Computed values

bare (110)-oriented tungsten surface, surface W atom (bonded to 10 W, and to Cl of the adsorbate; level with the adsorbate-free surface's top heavy atom; one of 3 alike) beside intact adsorbed SiCl4, adsorbed at a surface density of 0.88 × 10¹⁴ per cm² by r²SCAN ΔSCF on r²SCAN+rVV10 geometries (remark: its lab check passed, but had no case like this; at best metastable, as a reacted form is lower) => BE(W 4f7/2) relative to the Fermi edge with single-line experimental calibration 31.20 eV, ΔBE(W 4f7/2) vs. the substrate peak -0.19 eV, initial-state contribution to the W 4f7/2 core-level shift relative to the substrate peak -0.01 eV, final-state component of the W 4f7/2 CLS (referenced to the substrate line) -0.18 eV